Calculated properties

## Cu2HgSiS4 in I-42m, at 2 GPa
r2SCANh results
calculated band gap: 1.49 eV

## CuBi2O6 in C2
PBEsol results
calculated band gap: 0.00 eV

## RuPd3Ir2Si3 in Cm
r2SCAN results
calculated band gap: 0.00 eV

## C10H10Br2N2 in P-1, at 4 GPa
r2SCAN+D3(BJ) results
remark: doubtful: the cell isn't fully relaxed
calculated band gap: 1.11 eV

## La4Au3Zn in #25
HSE06 results
calculated band gap: 0.00 eV

## Pd3PtCu4 in #229
OFR2 results
calculated band gap: 0.00 eV

## TiSn2Se6, 2D sheet, +4% biaxial strain in its plane
r2SCAN results
calculated band gap: 0.47 eV

## USiS in #129, +0.8% biaxial strain in the (001) plane
r2SCAN results
calculated band gap: 0.00 eV